| compound | case | functional | remark | net GPC (Ru, 100 °C) [atoms/nm²] | net GPC (Ru, 200 °C) [atoms/nm²] | net GPC (Ru, 300 °C) [atoms/nm²] |
|---|---|---|---|---|---|---|
| Ru deposition on an Ru(0001) substrate by thermal ALD with sequential exposures to RuOF4 and then CH3CH(CH3)OH | doses: 10 Pa for 2 s then 100 Pa for 10 s, with 5 s purges | a mean-field microkinetic model on RPBE//rev-vdW-DF2 (worse than guessing on published processes) | this model missed its lab check; no growth of Ru, with solid RuO2 favoured; that may be false, as this functional puts deposition too far uphill | 0.00 | 0.00 | 0.00 |